Simulation summary

Crystal  System  Functional  Remark  Initial-state O 1s binding-energy shift (relative to its element's mean in the defect-free film) [eV]  Initial-state O 1s binding-energy shift (relative to the same atom without the defect) [eV]
amorphous multicomponent oxide with In, Ga and Zn cations in a mole ratio of 2:1:2  O atom (bonded to 1 In, 1 Ga and 1 Zn; 3.50 Å from the defect) at an O vacancy holding two H (charge 0; as two H on metals; the missing O was bonded to 2 In and 2 Zn; nearest metals In at 2.2 Å, In at 2.2 Å, Zn at 2.6 Å, Zn at 3.1 Å and In at 3.7 Å)  DFT (r2SCAN)  not checked against measurements; a learned potential made the glass; with the core hole its sign may differ  0.06  0.25